First-principles data

SCAN gives LiSr2AsO (P4/mmm, #123) a cell volume per atom of 21.1 A^3/atom. PET-OMat-S (machine-learned potential) gives Nb3Pd2 (I4/mmm, #139) (-3% equibiaxial strain in (001)) a lowest ω_opt(Γ) (< 0 if imaginary) of 79.43 cm-1. DFT (PBEsol) gives Ga8P3As4Sb (Pm) a ΔHf of -0.30 eV per atom. r2SCAN meta-GGA gives MgZn3Y2Si4 (Fmmm) a cell volume per atom of 18.0 A^3/atom. HSEsol gives YPt5Al2 (I4/mmm) a cell volume per atom of 15.3 A^3/atom. r2SCAN meta-GGA gives ordered SnS0.25Se0.5Te0.25 (Cmmm, #65) a bulk modulus of 52 GPa. DFT (PBEsol) predicts that Al2CO (R-3m, #166) has a cell volume per atom of 10.0 A^3/atom. PBEsol+SOC predicts that Sc5Co4Ni (P4/mmm) (+2.4% uniaxial strain along [100]) has a magnetization M of 0.11 μ_B/atom. r2SCAN meta-GGA gives InGaAl2N3P (Pm) a density of states within about 0.2 eV of the Fermi energy of 0.032 states/eV per atom. mBEEF gives AgCuAl3 (I4mm) a cell volume per atom of 15.0 A^3/atom. optB86b-vdW gives Na2AcYSe4 (P2/m, #10) a cell volume per atom of 27.7 A^3/atom. DFT (PBEsol) gives PbMgZn2Se2Te2 (Cm, #8) (fixed PbZn2CdSe2Te2 cell) a calculated bandgap of 1.06 eV.